Within DFT (r2SCAN), LiNO3 (space group R-3c) (remark: doubtful) is found to have a hole eff. mass (directional harmonic avg.) of 3.656 m_0.
A two-dimensional (2D) nanosheet of ScGeBiTe$_{4}$ was studied in DFT (PBEsol), where its hole eff. mass (directional harmonic avg.) equals 0.365 m_0.
Within DFT (LDA), tetragonal ordered Sr$_{0.5}$Ca$_{0.5}$TiO$_{3}$ (space group P4mm) (+1.2% biaxial strain in the (001) plane) is found to have a hole eff. mass (directional harmonic avg.) of 1.352 m_0.
orthorhombic ordered Zr$_{0.5}$Ti$_{0.5}$NCl (space group Pmm2) was studied in WC (remark: doubtful), where its hole eff. mass (directional harmonic avg.) equals 0.459 m_0.
trigonal Al$_{2}$GaP$_{2}$As (space group P3m1) was studied in DFT (PBE), where its hole eff. mass (directional harmonic avg.) equals 0.211 m_0.
Within rev-vdW-DF2, trigonal ordered W$_{0.5}$Mo$_{0.5}$S$_{0.5}$Te$_{1.5}$ (space group P3m1) (+2% uniaxial strain along [11-20], other dimensions held) is found to have a hole eff. mass (directional harmonic avg.) of 0.987 m_0, an energy difference ΔE with respect to the unstrained lattice of 4.005 meV/atom and a stress along the uniaxial loading direction (positive for tension) of 2.792 GPa.
Within DFT (PBE), monoclinic ordered Mg$_{0.375}$Zn$_{0.25}$Cd$_{0.375}$Te (space group Pm) is found to have a hole eff. mass (directional harmonic avg.) of 0.265 m_0.
Within DFT (PBEsol), trigonal MgCd$_{2}$P$_{2}$ (space group P$\bar{3}$m1) (at 6 GPa) is found to have a hole eff. mass (directional harmonic avg.) of 0.360 m_0.
Within DFT (PBE), Sr2H3I (space group P-3m1) (+1% uniaxial strain along [1-100]) is found to have a hole eff. mass (directional harmonic avg.) of 0.334 m_0, an energy difference ΔE with respect to the unstrained lattice of 0.261 meV/atom and a stress along the uniaxial loading direction (positive for tension) of 0.459 GPa.
monoclinic La$_{5}$LuO$_{9}$ (space group Cm) was studied in DFT (r2SCAN) (remark: doubtful), where its hole eff. mass (directional harmonic avg.) equals 2.909 m_0.
rhombohedral Mg$_{2}$TiGeO$_{6}$ (space group R3) (+1.6% uniaxial strain along [0001]) was studied in SCAN, where its hole eff. mass (directional harmonic avg.) equals 1.475 m_0.
Within DFT (PBEsol), trigonal ordered Ga$_{0.5}$Al$_{0.5}$As (space group P3m1) is found to have a hole eff. mass (directional harmonic avg.) of 0.164 m_0.